compound  space group  system  theory  remark  result
monoclinic hafnium oxide  P2<sub>1</sub>/c  interstitial C, total magnetic moment 0 μB for q = 0 and 1 μB for q = -1, metastable configuration at q = -1  HISS  one charge is never the lowest (negative U)  ΔQ in the one-dimensional configuration coordinate diagram (0/-1) 4.21 amu^½ Å; largest atomic displacement between the 0 and -1 charge states 0.44 Å
4H-silicon carbide  -  interstitial Ag, net spin moment: 0 μB for charge +1, 1 μB for charge 0  HSE06 hybrid DFT  one charge is never the lowest (negative U); from an extrapolated curve; such values missed their lab check  structural relaxation energy of the q = 0 state from the atomic positions of the q = +1 state 1.35 eV
SrCd<sub>2</sub>  Imma  r2SCAN-relaxed structure, a < b < c  r2SCAN + spin-orbit coupling + Boltzmann transport with a constant mean free path  not checked against measurements  transverse orbital magnetoresistance Δρ/ρ at Bλ = 100 T nm (averaged over three axes) 3.0 %; transverse orbital magnetoresistance Δρ/ρ at Bλ = 1000 T nm (averaged over three axes) 72 %; relative resistivity change from orbital motion in a longitudinal magnetic field, averaged over three axes at Bℓ = 100 T nm 1.5 %; relative resistivity change from orbital motion in a longitudinal magnetic field, averaged over three axes at Bℓ = 1000 T nm 25 %
gaseous MoCl2(CO)  -  name: carbonyldichloromolybdenum  PBE0-D3(BJ)//ωB97X-D3(BJ)  the singlet is spin-contaminated, so the true gap may differ much; a ground state's spin is unsure  singlet–quintet electronic energy gap, E(singlet) − E(quintet) 0.30 eV